MACE-MPA-0 (machine-learned potential) gives a substitutional Sb impurity at the Sn site (Sb_{Sn}) (site 8 of 10) in Sn₅Ge (tin germanide) [P1] (on 1 of 20 sublattice sites) a substitutional energy of 0.2 eV. MACE-MPA-0+D3(BJ) (machine-learned potential) gives a substitutional Ta impurity at the Hf site (Ta_{Hf}) (site 2 of 2) in ordered Hf₀.₇₅Zr₀.₂₅O₂ [P4̄m2] (on 1 of 12 sublattice sites) a substitutional energy of 1.7 eV.